crystal; symmetry; method; vib. free energy (50 K) [meV per atom]; vib. free energy (100 K) [meV per atom]; vib. free energy (200 K) [meV per atom]; vib. free energy (298 K) [meV per atom]; vib. free energy (600 K) [meV per atom]; vib. free energy (1000 K) [meV per atom]
CuIn4SnS8; R3m; DFT-r2SCAN; 33; 28; 9; -21; -154; -391
Bi2O2(TeO3); Aem2, #39; r2SCAN+rVV10; 51; 48; 31; 6; -109; -319
KSn2Br5; I4/mcm; r2SCAN+rVV10; 14; 4; -31; -77; -265; -575
KSb(PO4)2; R-3, #148; DFT-r2SCAN; 89; 87; 78; 62; -17; -173